Calculations on intermetallic ScNiZn [Pnma] with r2SCAN+rVV10 yield a bulk modulus of 117 GPa.

Calculations on La3Ni2Sn3 [Cmcm] with DFT (r2SCAN) yield a bulk modulus of 70 GPa.

Calculations on intermetallic BaCu [R$\bar{3}$m] with r2SCAN+rVV10 yield a bulk modulus of 19 GPa.

With DFT (r2SCAN), we obtain for NdMn4Si2 [P42/mnm] a bulk modulus of 83 GPa.

Calculations on Co3Al3Si4 [Im-3m] with DFT (r2SCAN) yield a bulk modulus of 160 GPa.

Calculations on intermetallic TcFe$_8$ [Fmmm] with DFT (r2SCAN) yield a bulk modulus of 181 GPa.

Calculations on La3 N3 Ni2 Si2 [I4/mmm] with DFT (r2SCAN) yield a bulk modulus of 145 GPa.

With r2SCAN+U, we obtain for Cu8 Ir8 Li1 O48 Sr15 [P1] a bulk modulus of 133 GPa.

With DFT (r2SCAN), we obtain for intermetallic BaCuSn$_2$ [Cmcm] a bulk modulus of 50 GPa.

With r2SCAN+rVV10, we obtain for LaMg$_2$Sb$_2$ (lanthanum magnesium antimonide) [P$\bar{3}$m1] a bulk modulus of 54 GPa.

With DFT (r2SCAN), we obtain for ZnTiN2 [Pna21] a bulk modulus of 171 GPa.

Calculations on In$_{31}$TaS$_{32}$ (indium tantalum sulfide) [Cm] with DFT (r2SCAN) yield a bulk modulus of 29 GPa.